DFT results

We ran r²SCAN on NiSi [Pnma] and found that its mean net Bader charge per Ni atom is -0.53 e and its mean net Bader charge per Si atom is 0.53 e.
We ran r2SCAN+rVV10 on Ni-doped polar orthorhombic Hf0.5Zr0.5O2 (Pca2₁) with Ni on 6.25% of cation sites and charge-compensating vacancies on 3.12% of O sites (stress-free, Hf15Zr15Ni2O62 SQS supercell, one configuration) and found that its average Bader charge per Ni atom is 1.30 e, its average Bader charge per Hf atom is 2.72 e, its average Bader charge per Zr atom is 2.69 e and its average Bader charge per O atom is -1.35 e.